First-principles data

When Ge4Ir3Zr [Pm] is calculated with MACE-MPA-0 (machine-learned potential) (remark: without LO-TO splitting), the top zone-centre optical mode is 233 cm^-1.
When a 2D sheet of SeSn2Te (biaxially strained in plane by +1.2%) is calculated with HSE12, the ionization energy is 4.48 eV.
When Al8Ir3Pt2Rh3 [C2/m] is calculated with PET-MAD-S 1.6 (machine-learned potential) (remark: doubtful: it relaxed to a cell whose proportions differ from the given one's by over 8%), the V/N is 13.7 Å^3/atom.
We ran evGW0@r²SCAN on SrCa2Ga4O9 [R32] and found that its calculated E_g is 4.56 eV.
When BaNb5O8 [P4/m] is calculated with GGA-PBEsol, the V/N is 12.7 Å^3/atom.
We ran r²SCAN on Bi2IO4Yb [P4/mmm] and found that its modulus of rigidity (Hill average) is 26.98 GPa, its polycrystalline Young's modulus (Hill) is 68.26 GPa, its single-crystal elastic constant C11 is 129.3 GPa, its single-crystal elastic constant C12 is 82.47 GPa, its single-crystal elastic constant C13 is 21.07 GPa and its single-crystal elastic constant C33 is 39.29 GPa.
We ran PET-MAD-S 1.6 (machine-learned potential) on Al2GaIn3PSb5 [Cm] and found that its E_form is -0.26 eV per atom.
We ran vdW-DF3-opt2 on SrCuSF [P4/nmm] and found that its electron effective mass m* is 0.32 m₀.
We ran GGA-PBEsol on CaHgZnSi2 [I-4m2] (remark: without LO-TO splitting) and found that its top zone-centre optical mode is 464 cm^-1.
When delafossite AgAlO2 [R-3m] (uniaxial [11-20] strain of +1.5%) is calculated with HLE16 (remark: doubtful), the direction-averaged hole mass m_h (harmonic mean) is 1.859 m₀.
When La2PdNiSn2 [P-6m2] is calculated with HSE, the E_form is -0.82 eV per atom.
We ran r²SCAN on Na2O4U [Pbam] (sheared by +3% between the [100] and [010] axes) and found that its strain energy per atom is 1.164 meV/atom and its shear stress is 0.898 GPa.